- MoSeTe (R3m), sheet, 4 layers: MACE-MPA-0+D3(BJ) (machine-learned potential) energy of cleavage 0.6 J/m2
- epsilon-indium(II) selenide, two-dimensional structure, 3 layers: PET-OMAD-S+D3(BJ) (machine-learned potential) energy of cleavage 0.5 J/m2
- HfZrS2Se2 (Cm), two-dimensional structure, 1 layer: PBE+D3(BJ) energy of cleavage 0.4 J/m2
- GeBi2Te4 (R-3m), two-dimensional structure, 2 layers: rev-vdW-DF2 energy of cleavage 0.3 J/m2
- ScPd5I2 (I4/mmm), two-dimensional structure, 1 layer: LDA energy of cleavage 0.3 J/m2
- SbGaSe2Te (C2/m), two-dimensional structure, 2 layers: PBE+D3(BJ) energy of cleavage 0.2 J/m2
- platinum disulphide (PtS2) (P-3m1), two-dimensional structure, 1 layer: PBE+D3(BJ) energy of cleavage 0.6 J/m2
- brucite MgH2O2 (P-3m1), two-dimensional structure, 3 layers: MACE-MPA-0+D3(BJ) (machine-learned potential) energy of cleavage 0.5 J/m2
- HfTiSe2Te2 (Pm), two-dimensional structure, 1 layer: r2SCAN+D3(BJ) energy of cleavage 0.4 J/m2
- Sb2S3 (Pnma), sheet, 1 layer: LDA energy of cleavage 0.5 J/m2
- TaSSe (P6_3mc), two-dimensional structure, 1 layer: vdW-DF-C09 energy of cleavage 0.6 J/m2
- graphite (C) (P63/mmc), sheet, 3 layers: rVV10 (remark: doubtful) energy of cleavage 0.4 J/m2
- 3R-moly disulfide, two-dimensional structure, 1 layer: LDA energy of cleavage 0.2 J/m2
- dibismuth tritelluride (Bi2Te3) (R-3m), two-dimensional structure, 1 layer: PBE+D3 energy of cleavage 0.4 J/m2
- alpha-platinic oxide (P-3m1), two-dimensional structure, 1 layer: LDA energy of cleavage 0.2 J/m2
- hafnium(IV) telluride (HfTe2) (P-3m1), two-dimensional structure, 2 layers: PBE+D3(BJ) energy of cleavage 0.5 J/m2
- Sb2Te3 (R-3m), sheet, 2 layers: PET-OMat-S+D3(BJ) (machine-learned potential) energy of cleavage 0.4 J/m2
- 2H-molybdenum(IV) telluride, two-dimensional structure, 3 layers: r2SCAN+rVV10 energy of cleavage 0.4 J/m2
- 2H-gallium monosulfide, two-dimensional structure, 2 layers: PBE+D3 energy of cleavage 0.3 J/m2
- In6Se5S (Cm), two-dimensional structure, 2 layers: r2SCAN+rVV10 energy of cleavage 0.3 J/m2
- rhombohedral germanium(II) selenide, two-dimensional structure, 2 layers: rev-vdW-DF2 energy of cleavage 0.7 J/m2
- Hf2SSe3 (P-3m1), two-dimensional structure, 2 layers: r2SCAN+D3(BJ) energy of cleavage 0.3 J/m2
- I-copper tungsten sulfide (I-42m), two-dimensional structure, 4 layers: r2SCAN+D3(BJ) energy of cleavage 0.4 J/m2
- 1T-niobium(IV) sulfide (P-3m1), two-dimensional structure, 5 layers: PBE+D3(BJ) energy of cleavage 0.6 J/m2